First-principles data

(100)-oriented TiNbO4 surface (Pmma), film 7.8 angstroms in thickness by MACE-MPA-0 (machine-learned potential) → specific surface energy 0.5 J m⁻²
InSbTe2 (P2_1/m), 2D sheet, 2 ML by r2SCAN+rVV10 (remark: doubtful) → work function Φ 4.0 eV
Ni6InSn (P4/mmm), neutral point defect v(In), 32 atoms/cell by GGA-PBEsol → mean outward relaxation of the nearest neighbours around the defect -0.097 angstrom, maximum host-atom displacement 0.103 angstrom
CsRbMgMnF6 (Pmmm) by mBEEF → ΔEf -3.2 eV atom⁻¹
Rb2NaMnH6 (P-3m1), neutral point defect v(Rb), 60 atoms/cell by r²SCAN (remark: doubtful: differences from other cells or methods may come from unequal k-meshes, smearings or other settings) → maximum local spin moment 1.956 μB
ZnVF5 (C2/c), point defect O(F) (site 1 of 3), 10% O substitution by GGA-PBEsol (remark: doubtful) → calculated largest gap near EF 3.117 eV
ordered Mg0.75Zn0.25Pt (C2/m), point defect Hg(Zn), on 1 of 4 sublattice sites by SCAN+rVV10 (remark: doubtful: it includes the strain energy of another functional's geometry) → ΔE_sub 1.5 eV
CsRbMgSn (Amm2), point defect Sb(Sn) (site 1 of 2), on 1 of 8 sublattice sites by r²SCAN (remark: doubtful) → ΔE_sub -0.8 eV
Ta4Co3Ru5Al4 (P-43m) by r2SCAN+SOC → DOS near EF (about ±0.4 eV) 0.255 states/eV per atom, maximum local spin moment 1.178 μB, largest orbital moment magnitude on any atom 0.043 μB
(11-20)-oriented ordered Mg0.25Hg0.5Zn0.25S surface (R3m), film 10.1 angstroms in thickness by GGA-PBEsol → calculated bandgap 1.4 eV
Ru3PtNi2 (Pmma) by SOGGA (remark: doubtful: it includes the strain energy of another functional's geometry) → ΔEf 0.2 eV atom⁻¹
CaZn2GaAl, (100)-oriented film, ~10 Å thick ({100} of the parent tetragonal lattice), outermost Al replaced by In by GGA-PBEsol → average distance from each atom to its closest neighbor 2.642 angstrom, z_max − z_min of the atomic positions 8.886 angstrom, substituent–host NN distance in the slab 2.712 angstrom